the reactant complex of the gas-phase reaction HfCpCl3 + SiH3OH → Hf(OSiH3)CpCl2 + HCl, singlet; second reactant: a molecular model of a lone silanol, in its smallest model; surface modeled: silica by ωB97X-D3(BJ) → r_H–Cl (bond formed during the reaction) 2.35 Å, H-Cl Mayer bond order (bond formed by the reaction) 0.06
activated complex of the gas-phase reaction in which SiHCl3 silylates CuCl to yield Cu(SiCl3) and HCl, singlet PES by ωB97X-D3(BJ) → interatomic distance R(H-Cl) of the incipient bond 1.30 Å, H–Cl Mayer bond order (forming bond) 0.90
transition state for HCl + Si(OCH3)(OSiH3)3 → Si(OH)(OSiH3)3 + CH3Cl in the gas phase, singlet path; second reactant: a molecular model of a methoxy group; surface modeled: silica by ωB97X-D3(BJ) → breaking H–Cl bond length 1.93 Å, order of the breaking hydrogen-chlorine bond from Mayer analysis 0.19, breaking C–O bond length 2.15 Å, order of the breaking carbon-oxygen bond from Mayer analysis 0.28, interatomic distance R(H-O) of the incipient bond 1.00 Å, H–O Mayer bond order (forming bond) 0.81
AlCl3·(CH3)3CNH2 adduct preceding gas-phase protolysis to Al((CH3)3CNH)Cl2 and HCl, spin singlet by ωB97X-D3(BJ) → r_H–Cl (bond formed during the reaction) 2.87 Å, H-Cl Mayer bond order (bond formed by the reaction) 0.00
transition state of the gas-phase reaction HfCpCl3 + C6H5OH → Hf(OC6H5)CpCl2 + HCl, singlet path; second reactant: a molecular model of a phenolic hydroxyl; surface modeled: an oxidised carbon mask, or a resist by ωB97X-D3(BJ) → interatomic distance R(H-Cl) of the incipient bond 1.38 Å, H–Cl Mayer bond order (forming bond) 0.76
the transition state of the gas-phase silylation GeCl4 + SiH4 → GeCl3SiH3 + HCl, singlet path by ωB97X-D3(BJ) → interatomic distance R(H-Cl) of the incipient bond 1.71 Å, H–Cl Mayer bond order (forming bond) 0.30
activated complex of the gas-phase reaction in which SiH4 silylates WO2Cl2 to yield WO2(SiH3)Cl and HCl, singlet PES by ωB97X-D3(BJ) → interatomic distance R(H-Cl) of the incipient bond 1.46 Å, H–Cl Mayer bond order (forming bond) 0.54
initial complex formed between MoO2Cl2 and N2H4 in the gas phase before protolytic cleavage to MoO2(NH2NH)Cl and HCl, spin singlet by ωB97X-D3(BJ) → r_H–Cl (bond formed during the reaction) 2.80 Å, H-Cl Mayer bond order (bond formed by the reaction) 0.00
gas-phase reaction MoOCl4 + Si(OH)(OSiH3)3 → MoO(OSi(OSiH3)3)Cl3 + HCl, second reactant: a molecular model of a lone silanol; surface modeled: silica by ωB97X-D3(BJ) → newly formed H–Cl bond distance in product 2 1.28 Å, Mayer bond order (MBO) of the newly formed H–Cl bond in the second product 0.99
the transition state of the gas-phase protolysis MoCl5 + CH3OH → Mo(CH3O)Cl4 + HCl, doublet path by ωB97X-D3(BJ) → interatomic distance R(H-Cl) of the incipient bond 1.45 Å, H–Cl Mayer bond order (forming bond) 0.64
the gas-phase reaction MoOCl4 + Si(OOH)(OSiH3)3 → MoO(OOSi(OSiH3)3)Cl3 + HCl, second reactant: a molecular model of a hydroperoxide; surface modeled: silica by ωB97X-D3(BJ) → newly formed H–Cl bond distance in product 2 1.28 Å, Mayer bond order (MBO) of the newly formed H–Cl bond in the second product 0.99
initial complex formed between RhCl(PF3)2 and N2H4 in the gas phase before protolytic cleavage to Rh(NH2NH)(PF3)2 and HCl, spin singlet by ωB97X-D3(BJ) → r_H–Cl (bond formed during the reaction) 2.60 Å, H-Cl Mayer bond order (bond formed by the reaction) 0.04